DFT results

## amorphous SiO2 with 4.1 OH per nm², reaction O-H* + Ru(tmm)(CO)3 → O-Ru(CO)3(tmm·H)* (Ru(tmm)(CO)3 = tricarbonyl(trimethylenemethane)ruthenium) at a full inhibitor layer of 2,2,6,6-tetramethyl-3,5-heptanedione (enol) (bound by Hthd + OH* → C11H19O2* + H2O; 1.4 per nm²), 1.45 nm² cell, gas at 10 Pa
transition-state theory on optB88-vdW//r2SCAN+rVV10 results
remark: not checked against measurements; an unconfirmed saddle; one patch of a glass that a learned potential made; the reference layer relaxed to a lower form; the slab has a lower form; with estimated vibrations
Arrhenius Ea of the reaction from the adsorbed state at 250 °C: 1.87 eV
log10(k/s⁻¹) from the adsorbed state at 250 °C: -6.1
log10 of the rate constant of the reverse reaction in s⁻¹ at 250 °C: 5.1
log10 of the one-way (forward) rate per site in s⁻¹ at 250 °C, with no reverse reaction: -13.3

## β-Si3N4(0001) with 6.0 Cl and 6.0 NH per nm², reaction Cl* + BuSH → SBu* + HCl (BuSH = butanethiol), 1.50 nm² cell, gas at 10 Pa
transition-state theory on r2SCAN+rVV10 results
remark: this method missed its lab check on sticking probabilities
Arrhenius Ea of the reaction from the adsorbed state at 250 °C: 1.90 eV
log₁₀ of the Arrhenius prefactor for the surface reaction starting from the adsorbed state, in s⁻¹, at 250 °C: 10.8
log10(k/s⁻¹) from the adsorbed state at 250 °C: -7.4
log10 of the rate constant of the reverse reaction in s⁻¹ at 250 °C: -4.0
log10 of the reactive sticking coefficient at 250 °C: -21.4

## Ru(0001) (clean surface), reaction Hf(MeCp)2Me(OMe) → C14H19HfO* + H* (by C-H scission; Hf(MeCp)2Me(OMe) = methoxo(methyl)bis(methylcyclopentadienyl)hafnium) at a full inhibitor layer of trimethoxy(propyl)silane (bound by Si(nPr)(OMe)3 → SiC6H15O3* + ½ H2; 1.9 per nm²), 1.57 nm² cell, gas at 10 Pa
transition-state theory on optB88-vdW//r2SCAN+rVV10 results
remark: not checked against measurements; with estimated vibrations
Arrhenius Ea of the reaction from the adsorbed state at 250 °C: 2.09 eV
log10(k/s⁻¹) from the adsorbed state at 250 °C: -9.6
log10 of the reactive sticking coefficient at 250 °C: -19.8

## amorphous Al2O3 with 7.2 OH per nm², reaction O-H* + MoO2Br2 → O-MoO2Br* + HBr, 1.11 nm² cell, gas at 10 Pa
transition-state theory on rev-vdW-DF2//r2SCAN+rVV10 results
remark: this method missed its lab check on sticking probabilities; includes a surface proton's move; one patch of a glass that a learned potential made; other bonds change too; the slab has a lower form
Arrhenius Ea of the reaction from the adsorbed state at 250 °C: 0.53 eV
log10(k/s⁻¹) from the adsorbed state at 250 °C: 8.2

## bare W(110), reaction Al(iBu)3 → C12H26Al* + H* (by C-H scission; Al(iBu)3 = triisobutylaluminium), 1.48 nm² cell, gas at 10 Pa
transition-state theory on r2SCAN+rVV10 results
remark: this method missed its lab check on sticking probabilities; with estimated vibrations
Arrhenius Ea of the reaction from the adsorbed state at 250 °C: 0.37 eV
log₁₀ of the Arrhenius prefactor for the surface reaction starting from the adsorbed state, in s⁻¹, at 250 °C: 13.5
log10(k/s⁻¹) from the adsorbed state at 250 °C: 10.0
log10 of the rate constant of the reverse reaction in s⁻¹ at 250 °C: -1.5
log10 of the reactive sticking coefficient at 250 °C: 0.0

## pristine TiN(100), reaction Ru(C6H6)(chd) → Ru(chd)* + C6H6* (Ru(C6H6)(chd) = (benzene)(1,3-cyclohexadiene)ruthenium) at a full inhibitor layer of acetic acid (bound by AcOH → C2H3O2* + ½ H2; 5.6 per nm²), less one molecule per cell,, 1.78 nm² cell, gas at 10 Pa
transition-state theory on rev-vdW-DF2//r2SCAN+rVV10 results
remark: not checked against measurements; from a constrained structure, not a true saddle; its electronic state is in doubt; with estimated vibrations
Arrhenius Ea of the reaction from the adsorbed state at 250 °C: 0.79 eV
log10(k/s⁻¹) from the adsorbed state at 250 °C: 5.4
log10 of the rate constant of the reverse reaction in s⁻¹ at 250 °C: 6.1
log10 of the one-way (forward) rate per site in s⁻¹ at 250 °C, with no reverse reaction: -0.9